Calculated properties

At the r²SCAN+rVV10 level, Sn₃PtSSe₇ (Cm, monoclinic) shows an effective mass of electrons of 0.46 m_0. According to DFT-LDA, Ti₂WFe₃ (P4/mmm, tetragonal) has a net magnetic moment μ of 0.27 μB/atom. According to HSEsol, anorpiment (arsenious sulfide) (P-1, triclinic) has a calculated smallest valence-to-conduction band gap at the same k-point of 2.848 eV and a median energy of optical excitations of 6.018 eV. Experimentally, As2S3 (phase not stated) has a smallest direct gap of 2.9 eV (single crystal, optical absorption and reflectivity). At the HSE06+D3(BJ) level, C₂N₂Se₄ (P2₁/c, monoclinic) shows an effective mass of electrons of 1.40 m_0. At the r2SCAN meta-GGA level, PbSn₂ZnS₄ (P2/m, monoclinic) shows an electronic DOS in a window of about ±0.2 eV centered on the Fermi energy of 0.056 states/eV per atom. According to DFT-LDA, V2SnO6 (P-31m) (spins alternating (0001) planes) has a net magnetic moment μ of 0.00 μB/atom. According to r2SCAN meta-GGA, Ca2NiO3F (P4/nmm) has an electronic DOS in a window of about ±0.4 eV centered on the Fermi energy of 0.171 states/eV per atom, a spin polarization P close to the Fermi level of 63.14 %, a G_H of 54.18 GPa, an isotropic Young's modulus in the Voigt–Reuss–Hill (VRH) scheme of 142.9 GPa, a second-order elastic constant C11 of 221.1 GPa and a second-order elastic constant C12 of 86.79 GPa. At the PET-OMat-S (machine-learned potential) level, Fe₂Pd₈Ga (C2/m, monoclinic) shows a G_H of 57.63 GPa, an isotropic Young's modulus in the Voigt–Reuss–Hill (VRH) scheme of 121.1 GPa, a ν_VRH of 0.051, a longitudinal wave velocity of the polycrystalline aggregate of 3.340 km s⁻¹, an isotropic aggregate V_S of 2.298 km s⁻¹ and an elastic-constant Debye temperature T_D of 306.9 K.